Simulation summary

With PBEsol, we obtain for hexagonal Y$_{2}$Co$_{3}$Ge (space group P6$_{3}$/mmc) a B$_{0}$ of 138 GPa.